First-principles data

formula & case & method & remark & result \\
\hline
freestanding (011)-oriented HfO$_2$ thin film 8 cation layers thick, cut from the ferroelectric orthorhombic Pca2_1 phase & polarization axis c, +3% applied biaxial strain, 1 OH⁻ bound to the positively poled surface and as many H⁺ to the negatively poled one per 39 Å² cell & HSE06 on r2SCAN+rVV10 geometries & not checked against measurements; rough, as the bare film leaves this phase & ΔE$_{rxn}$ per pair of charges added to the faces (clean-slab reference, H$_2$O consumed, exothermic if negative) -0.780 eV \\
amorphous mixed oxide of indium, gallium and zinc in the atomic proportions 2:2:1 & Ga atom (with a share of the trapped electrons; neighbours O at 1.85, 1.87 and 1.91 Å; nearest metal In at 2.69 Å; 5.87 Å from the defect) at interstitial H (charge -1; as a hydroxyl; nearest metals Zn at 2.5 Å, In at 2.6 Å, In at 2.6 Å, Zn at 2.9 Å and Ga at 3.0 Å) & DFT (r2SCAN) & a learned potential made the glass; metals trap two of the electrons, and in HSE06 such forms are almost never as stable as charge +1; includes a lasting rearrangement of the glass & change in s-orbital occupation in the atomic sphere relative to the same atom in the defect-free structure 0.08 \\